DFT results

CF3COOH adsorbed on the W(110)(2×1)-O surface with O in threefold hollows at 1/2 ML, non-dissociative adsorption, θ = 0.88 nm⁻² by r²SCAN+rVV10 -> shortest bond from adsorbate O to surface W 2.15 Å, shortest bond from adsorbate C to surface W 2.21 Å, largest change in C-O bond length on adsorption 0.233 Å, largest change in C-F bond length on adsorption 0.020 Å, largest change in C-C bond length on adsorption -0.011 Å